Simulation summary

monoclinic Ta₇Nb₂Ga₄C₆ (tantalum niobium gallium carbide) (space group P2/m) by DFT-PBEsol => cell volume per atom 13.3 Å^3/atom
Hf3Ni3Sb4 (space group I-43d) by DFT (r2SCAN) => cell volume per atom 18.4 Å^3/atom
trigonal Bi3 C2 Hf4 Tl1 (space group P3̄m1) by DFT (r2SCAN) => cell volume per atom 22.9 Å^3/atom
orthorhombic As1 O4 Tl3 (space group Pmn2₁) by hybrid DFT (HSE06) => cell volume per atom 22.6 Å^3/atom
beta-Nb₂N (space group P3̄1m) by DFT (r2SCAN) => cell volume per atom 13.5 Å^3/atom
tetragonal Al2 Ba1 Ir6 Sb2 Sc6 (space group P4̄m2) by DFT (r2SCAN) => cell volume per atom 19.8 Å^3/atom
monoclinic Ti₄₇ReGe₄₈ (titanium rhenium germanide) (space group Pm) by DFT (r2SCAN) => cell volume per atom 15.9 Å^3/atom
monoclinic Cl3 Co3 Cu1 O10 Si4 (space group Cm) by r2SCAN+U+rVV10 => cell volume per atom 13.4 Å^3/atom
monoclinic Cu₂GeS₃ (space group Cc) by r2SCAN+rVV10 => cell volume per atom 18.1 Å^3/atom
Hf2TiGeO8 (space group I-4) by r2SCAN+rVV10 => cell volume per atom 10.4 Å^3/atom
monoclinic Mg₂MoO₅ (magnesium molybdenum oxide) (space group C2/m) by DFT (r2SCAN) => cell volume per atom 14.0 Å^3/atom
monoclinic Li3 Si1 Te3 (space group C2/m) by r2SCAN+rVV10 => cell volume per atom 25.9 Å^3/atom
rhombohedral Hf₂Ta₄Al₇ intermetallic (space group R3̄m) by DFT (r2SCAN) => cell volume per atom 16.8 Å^3/atom
orthorhombic As5 Si7 V6 (space group Cmm2) by DFT (r2SCAN) => cell volume per atom 14.1 Å^3/atom
hexagonal ZnRe₂N₄ (zinc rhenium nitride) (space group P6₃/mmc) by DFT (r2SCAN) => cell volume per atom 11.2 Å^3/atom
orthorhombic Be₅TiN₄ (beryllium titanium nitride) (space group Pnnm) by DFT (r2SCAN) => cell volume per atom 7.2 Å^3/atom
trigonal N3 Pb2 S2 Sc6 (space group P3̄m1) by DFT (r2SCAN) => cell volume per atom 17.2 Å^3/atom
tetragonal BaMgIn intermetallic (space group P4/nmm) by DFT (r2SCAN) => cell volume per atom 34.5 Å^3/atom
orthorhombic VRh₄Zn₄Ga intermetallic (space group Amm2) by DFT (r2SCAN) => cell volume per atom 13.5 Å^3/atom
orthorhombic Cs₂Te (cesium telluride) (space group Pnma) by r2SCAN+rVV10 => cell volume per atom 48.6 Å^3/atom
monoclinic S4 Te2 W3 (space group C2/c) by r2SCAN+rVV10 => cell volume per atom 21.0 Å^3/atom
Sr5In4 (space group C2/m) by DFT (r2SCAN) => cell volume per atom 37.5 Å^3/atom
Na2HfP2 (space group P-3m1) by DFT (r2SCAN) => cell volume per atom 20.9 Å^3/atom
monoclinic Ti₅Re₂O₁₄ (titanium rhenium oxide) (space group P2₁/c) by DFT (r2SCAN) => cell volume per atom 10.6 Å^3/atom